First-principles data

MoHI3 adsorbed on Mo(110); rev-vdW-DF2 (remark: some starts fell apart, so it may be short-lived); minimum Mo(ads)-Mo(surf) bond distance: 2.52 Å; d_min(H–Mo), adsorbate H to surface Mo: 1.91 Å; d_min(I–Mo), adsorbate I to surface Mo: 2.83 Å; d(Mo–H) in the adsorbate: 1.86 Å; longest Mo-I bond length in the adsorbate: 3.03 Å
wurtzite GaN with 4.17% Zn and 2.08% Nb on the cation sublattice, 0 GPa, Ga45Zn2NbN48 quasirandom supercell, single configuration, one polar domain; r²SCAN+rVV10 (remark: not checked against measurements); piezoelectric constant e33: 0.82 C/m²; piezoelectric constant e31: -0.43 C/m²; piezoelectric constant e15: -0.30 C/m²; piezoelectric modulus e31,f of a laterally clamped film: -0.65 C/m²
4-layer stack of InSe in AbbA CaaC AbbA BaaB stacking, stacking listed bottom to top, anions in uppercase; HSE06 on r²SCAN+rVV10 geometries (remark: not checked against measurements); V_2 − V_1 (mean electrostatic potential at each layer's atoms, layers numbered from the bottom): 13.5 mV; V_3 − V_2 (mean electrostatic potential at each layer's atoms, layers numbered from the bottom): -0.4 mV; V_4 − V_3 (mean electrostatic potential at each layer's atoms, layers numbered from the bottom): -13.3 mV
CaF2 (space group Fm-3m), Y on Ca's site; DD-RSH-CAM; d_NN(Y–F) at q = +1: 2.25 Å; Δr(Y) from the lattice site, q = +1: 0.00 Å; d_NN(Y–F) at q = 0: 2.29 Å; Δr(Y) from the lattice site, q = 0: 0.17 Å; d_NN(Y–F) at q = -1: 2.27 Å; Δr(Y) from the lattice site, q = -1: 0.27 Å
4H-carborundum, Pd_C defect, 4H, hexagonal carbon site, +2 charge state, defect density 1e20 cm⁻³, electron-phonon scattering neglected; HSE06 (partly with r²SCAN force constants) + T-matrix and Boltzmann transport (remark: the same calculation in r2SCAN missed its lab check on dopants that give free carriers; from a small supercell, whose images affect the defect strongly); mean phonon-defect scattering rate τ⁻¹ at 2 THz from the mass perturbation V_M alone: 1.0 ns⁻¹; mean phonon-defect scattering rate τ⁻¹ at 3 THz from the mass perturbation V_M alone: 7.5 ns⁻¹; mean phonon-defect scattering rate τ⁻¹ at 4 THz from the mass perturbation V_M alone: 47 ns⁻¹; mean phonon-defect scattering rate τ⁻¹ at 6 THz from the mass perturbation V_M alone: 350 ns⁻¹; mean phonon-defect scattering rate τ⁻¹ at 8 THz from the mass perturbation V_M alone: 85 ns⁻¹; mean phonon-defect scattering rate τ⁻¹ at 12 THz from the mass perturbation V_M alone: 73 ns⁻¹
MoO2Cl2_ad on the Si termination of tetragonal MoSi2(112) already bearing H adatoms at an areal density of 7.3 nm⁻², surface cell area 1.24 nm²; optB88-vdW//rev-vdW-DF2 (remark: the same calculation in rev-vdW-DF2 missed its lab check on clean surfaces; the surface itself rearranges; the layer rearranges into a higher form than its reference, and a lower one may exist; an adsorbed state may be short-lived; it may split as it lands); adsorbate binding energy (negative = attractive): -2.59 eV; adsorption energy penalty vs. the clean surface (positive = weaker binding): 0.43 eV
amorphous 5:1:6 indium-gallium-zinc oxide, Zn atom (with a share of the trapped electrons; neighbours O at 1.92, 2.03 and 2.11 Å; nearest metal In at 2.56 Å; 1.76 Å from the defect) at an O vacancy holding one H (charge -1; as H on metal; the missing O was bonded to 2 In and 2 Zn; nearest metals Zn at 1.8 Å, In at 2.0 Å, Zn at 2.3 Å, In at 2.7 Å and In at 3.7 Å); LAK ΔSCF on r²SCAN geometries (remark: not checked against measurements; a learned potential made the glass; it may ionize in a larger cell; metals trap two of the electrons, and in HSE06 such forms are almost never as stable as charge +1; without the cell's charged background, about 0.2 eV higher per unit of positive charge); Zn 2p core-level shift (CLS) from the mean Zn binding energy in the pristine film: -0.25 eV
B-Ta2O5 (space group C2/c), Cd on Ta's site; DD-RSH-CAM (remark: a further charge may be stable); most positive stable charge: 3 e; lowest stable net charge: -3 e
elemental ruthenium (space group P63/mmc), Sn replacing Ru at the 1/3⟨11-20⟩(0001) edge dislocation, dislocation with 1/3⟨11-20⟩ Burgers vector on the (0001) slip plane, line parallel to ⟨1-100⟩, supercell length 9.3 Å per defect along the line; GGA-PBEsol (remark: the same calculation in r2SCAN missed its lab check in other metals); segregation energy to the dislocation, sign chosen so that positive means attraction: 2.02 eV
N2 substituting for S in freestanding monolayer 2H-MoS2; HSE (remark: the same atoms are lower as another defect; not checked against measurements); formation energy in the neutral charge state with gas-phase N2 and α-S as references: 3.70 eV
Al3Sc (space group Pm-3m), free-standing 1.18 nm thick (111) film, 5 atomic layers, with 3.5 N atoms/nm² adsorbed in an ordered layer on the top face; RPBE on rescaled r²SCAN geometries (remark: this method missed its lab check on elements' work functions); mean work function φ (upper and lower surfaces): 4.39 eV
isolated system of one neutral beryllium atom and one neutral sulfur atom, lowest-energy electronic solution found, head-on encounter, energy as E_CM; scalar-relativistic LDA (remark: not checked against measurements); distance of closest approach at 1000 eV: 0.2565 Å; distance of closest approach at 3000 eV: 0.1373 Å
interstitial H near the Si(001)/Si3N4 interface, 0.2 Å deep in the Si from interface 2, bonds to 1 N at charge +1 vs. 1 Si at charge -1; TASK (remark: one site in one model; shallow levels aren't counted; its depth differs with its charge); most stable charge state over the full Si bandgap: 1 e
diamond cubic elemental silicon (space group Fd-3m), C_Si–N_i, Cs-symmetric defect, net charge -1; r²SCAN; mean bond length d_N–Si from the defect N to its 2 nearest Si atoms (64-atom host supercell, 1×1×1 k-mesh): 1.632 Å; mean bond length d_C–Si from the defect C to its 4 nearest Si atoms (64-atom host supercell, 1×1×1 k-mesh): 1.992 Å; net integrated spin magnetization: 0 μ_B
single Ru adatom on bare C54-TiSi2(001), reacted surface configurations included; RPBE (remark: the same calculation in r2SCAN+rVV10 missed its lab check; may include a change of the surface itself; it reacts with the surface, and a lower structure may well be missing; the thin slab distorts; the surface is metastable, as it has a lower form); E_b = E_slab + E_atom − E_slab+atom: 6.57 eV
N2H4 bound to hydroxylated monoclinic HfO2(-111), areal OH densities: terminal 2.3/nm², bridging 2.3/nm², non-dissociative adsorption, θ = 0.76 nm⁻²; r²SCAN+rVV10; d_min(N_ads-Hf_surf): 2.35 Å; d_min(H···O) for N-H···O hydrogen bonds donated by the adsorbate: 1.99 Å; largest N-H bond length change upon adsorption: 0.017 Å; largest adsorption-induced change in N-N bond length: 0.005 Å
an adlayer of SiCl on Rh(111), 1.01 nm² cell; rev-vdW-DF2 (remark: at best metastable in rev-vdW-DF2; may be far too high, as forms that rebuild the surface were set aside); integral formation energy per adsorbate at 10.9 nm⁻² coverage, vs. SiH4(g), HCl(g) and H2(g): -2.16 eV
gaseous bis(1-dimethylamino-2-propoxo)nickel (Ni(dmap)2), N atom (bonded to 3 C and Ni; one of 2 alike), isolated molecule; RPBE ΔSCF on r²SCAN+rVV10 geometries (remark: its lab check passed, but lacked some of these elements); N 1s photoelectron peak position on a vacuum-referenced binding-energy scale calibrated with one experimental line: 405.42 eV; N 1s CLS relative to N coordinated to 3 H in an isolated NH3 molecule: -0.10 eV
anatase TiO2 with 1 Hf for Ti in 8 formula units, (101) film at -2% biaxial strain, space group Cm, the ideal anatase cell's axes; GGA-PBEsol (remark: the same calculation in r2SCAN+rVV10 missed its lab check; the cell is polar, so this may be a frozen ferroelectric's response; r2SCAN+rVV10 missed a lab check of how strain shifts anatase's soft mode); wavenumber of the soft transverse optical phonon polarised along a: 103 cm^-1; soft-mode frequency along the b axis: 132 cm^-1; soft-mode frequency along the c axis: 301 cm^-1; fractional soft-mode contribution to ε_ion along a: 0.11; soft-mode fraction of the ionic dielectric tensor component ε_ion,bb: 0.14; fractional soft-mode contribution to ε_ion along c: 0.29
one O atom on free-standing pristine graphene; RPBE-D3(0) on r²SCAN+rVV10 geometries (remark: r2SCAN+rVV10 missed the one such barrier measured; bonds of the sheet break open; the atom probably desorbs more easily than it passes; partly strain, at r2SCAN+rVV10's lattice constant); energy barrier for passing through the sheet from the landing site: 5.23 eV
bare Cu(111), inhibitor layer of acetic acid (bound by AcOH → C2H3O2* + ½ H2), 1.48 nm² cell; r²SCAN+rVV10 (remark: this method missed its lab check on layers' densities and losses); saturation density of molecules, until sites are exhausted or further molecules bind over 0.5 eV more weakly than the first: 6.7 molecules per nm²
gaseous tetrakis(dimethylamido)tin (Sn(NMe2)4), N atom (bonded to 2 C and Sn; one of 4 alike), single molecule in vacuum; r²SCAN+rVV10; internuclear distance of the nitrogen-carbon bond: 1.45 Å; internuclear distance of the nitrogen-tin bond: 2.03 Å
single Al adatom on the Al-terminated (101) surface of D0_22-Al3Hf, ideal surface with the energetically preferred termination; RPBE (remark: the same calculation in r2SCAN missed its lab check on pure metals' adatoms); E_m (∥ [010]): 0.24 eV; sum of formation and migration energies for diffusion along [010], stoichiometric composition at 300 °C: 1.05 eV; E_m (⊥ [010]): 0.31 eV; total activation energy of diffusion (E_form + E_mig), direction perpendicular to [010], stoichiometric crystal at 300 °C: 1.12 eV
GaN(10-10) with 1 ML OH atop surface Ga and 1 ML H atop surface N (one per site), band of the bend of NH bonded to three Ga (the higher in wavenumber of 2 such; 10 modes per cell), cell area 1.0 nm²; r²SCAN+rVV10; lowest harmonic frequency in the band: 974 cm^-1; harmonic wavenumber of the highest mode in the band: 1063 cm^-1